{"compound": "MoCo2Si", "space_group": "No. 225", "system": "on the lattice of CrCo2Si", "method": "WC", "mean density of states in a window of roughly ±0.2 eV centred on E_F [states/eV per atom]": 1.525, "⟨v_F⟩ [10⁵ m/s]": 1.915, "spin polarization P close to the Fermi level [%]": -41.88, "maximum local spin moment [Bohr magnetons]": 0.593}
{"compound": "ZrNbF6", "space_group": "Fm-3m", "system": "+1% biaxial strain in the (111) plane", "method": "PW91", "mean density of states in a window of roughly ±0.2 eV centred on E_F [states/eV per atom]": 1.064, "E_strained − E_unstrained [meV per atom]": 0.210, "avg. in-plane stress (+ = tension) [GPa]": 0.192}
{"compound": "Ga2Se2Te", "system": "free-standing 2D crystal", "method": "DFT-PBE", "mean density of states in a window of roughly ±0.2 eV centred on E_F [states/eV per atom]": 0.290}
{"compound": "HfTiN2", "space_group": "P4/mmm", "system": "-1% biaxial strain in the (100) plane", "method": "revPBE", "mean density of states in a window of roughly ±0.2 eV centred on E_F [states/eV per atom]": 0.387, "⟨v_F⟩ [10⁵ m/s]": 7.736}
{"compound": "SnCdS2", "space_group": "P4/mmm", "method": "LDA (VWN)+SOC", "mean density of states in a window of roughly ±0.2 eV centred on E_F [states/eV per atom]": 0.195}
{"compound": "Au3Bi2", "space_group": "No. 164", "method": "DFT-PBE", "mean density of states in a window of roughly ±0.2 eV centred on E_F [states/eV per atom]": 0.483}
{"compound": "CdHgAsCl", "space_group": "No. 156", "method": "DFT (LDA)", "mean density of states in a window of roughly ±0.2 eV centred on E_F [states/eV per atom]": 0.177}
{"compound": "NbW3", "space_group": "Cmmm", "method": "r²SCAN+SOC", "mean density of states in a window of roughly ±0.2 eV centred on E_F [states/eV per atom]": 0.362, "⟨v_F⟩ [10⁵ m/s]": 7.290}
{"compound": "GaAlNAs", "space_group": "No. 25", "system": "-0.75% uniaxial strain along [100]", "method": "DFT-PBE", "mean density of states in a window of roughly ±0.2 eV centred on E_F [states/eV per atom]": 0.169, "⟨v_F⟩ [10⁵ m/s]": 4.971, "E_strained − E_unstrained [meV per atom]": 0.365, "uniaxial stress (+ tensile, − compressive) [GPa]": -0.669}
{"compound": "Ni4N", "space_group": "No. 221", "method": "WC", "mean density of states in a window of roughly ±0.2 eV centred on E_F [states/eV per atom]": 1.618, "spin polarization P close to the Fermi level [%]": -48.37, "maximum local spin moment [Bohr magnetons]": 0.634}
{"compound": "RbI3", "space_group": "I4/mmm", "method": "DFT-PBE", "remark": "doubtful: it relaxed to a cell whose proportions differ from the given one's by over 8%", "mean density of states in a window of roughly ±0.2 eV centred on E_F [states/eV per atom]": 1.006, "⟨v_F⟩ [10⁵ m/s]": 3.818, "C11 [GPa]": 26.63, "C12 [GPa]": 21.70, "C13 [GPa]": 2.10, "C33 [GPa]": 0.97}
{"compound": "MnTe", "space_group": "No. 194", "system": "at 3 GPa", "method": "DFT (LDA)", "remark": "doubtful", "mean density of states in a window of roughly ±0.2 eV centred on E_F [states/eV per atom]": 0.392}